{"compound": "monoclinic MgFe5As6", "space_group": "P21/m, No. 11", "method": "r²SCAN", "D_calc [g/cm³]": 6.75, "E_compound − E_competing phases [meV per atom]": 119, "atomization energy per atom [eV/atom]": 3.61, "density of states at the Fermi level [per eV per atom]": 0.48}
{"compound": "triclinic Fe3ReO8", "space_group": "P1, No. 1", "method": "r²SCAN", "D_calc [g/cm³]": 3.54, "E_compound − E_competing phases [meV per atom]": 195, "atomization energy per atom [eV/atom]": 5.18}
{"compound": "tetragonal Zr2CrAg", "space_group": "P4/nmm, No. 129", "method": "r²SCAN", "D_calc [g/cm³]": 7.43, "E_compound − E_competing phases [meV per atom]": 79, "atomization energy per atom [eV/atom]": 4.43, "density of states at the Fermi level [per eV per atom]": 0.69}
{"compound": "rhombohedral Zr8O10N2Se3", "space_group": "R-3m, No. 166", "method": "r2SCAN+rVV10", "D_calc [g/cm³]": 6.10, "E_compound − E_competing phases [meV per atom]": 54, "atomization energy per atom [eV/atom]": 7.14}
{"compound": "monoclinic GeBN2Cl", "space_group": "P21, No. 4", "method": "r2SCAN+rVV10", "D_calc [g/cm³]": 3.23, "E_compound − E_competing phases [meV per atom]": 55, "atomization energy per atom [eV/atom]": 5.13}
{"compound": "monoclinic CuMgFeO3", "space_group": "P21/m, No. 11", "method": "r2SCAN+U", "D_calc [g/cm³]": 4.96, "E_compound − E_competing phases [meV per atom]": 28}
{"compound": "monoclinic YBiSnO6", "space_group": "P2/c, No. 13", "method": "r2SCAN+rVV10", "D_calc [g/cm³]": 7.47, "E_compound − E_competing phases [meV per atom]": 10, "atomization energy per atom [eV/atom]": 5.22}
{"compound": "orthorhombic MgReN3", "space_group": "Cmme, No. 67", "method": "r²SCAN", "D_calc [g/cm³]": 4.62, "atomization energy per atom [eV/atom]": 5.08}
{"compound": "Sr3Y2Si3", "space_group": "P4/mbm", "method": "r²SCAN", "D_calc [g/cm³]": 3.81, "E_compound − E_competing phases [meV per atom]": 86, "atomization energy per atom [eV/atom]": 3.99, "density of states at the Fermi level [per eV per atom]": 0.28}
{"compound": "CdGa2SnSb4", "space_group": "I-4", "method": "r2SCAN+rVV10", "D_calc [g/cm³]": 5.69, "E_compound − E_competing phases [meV per atom]": 12, "atomization energy per atom [eV/atom]": 2.87, "density of states at the Fermi level [per eV per atom]": 0.01}
{"compound": "hexagonal Sr2Y2CP2", "space_group": "P63/mmc, No. 194", "method": "r²SCAN", "D_calc [g/cm³]": 3.71, "E_compound − E_competing phases [meV per atom]": 205, "atomization energy per atom [eV/atom]": 4.67}
{"compound": "Li3Pt4H12", "space_group": "Im-3m", "method": "r²SCAN", "D_calc [g/cm³]": 8.02, "atomization energy per atom [eV/atom]": 3.22, "density of states at the Fermi level [per eV per atom]": 0.11}